Formula, Symmetry, Functional, Remark, Result
SnGaPb7, P312, OFR2, -, average volume per atom 29 Å³ per atom
YLaNa2Te2S2, P2/m, PBEsol, doubtful, electron effective mass m* 0.46 m_e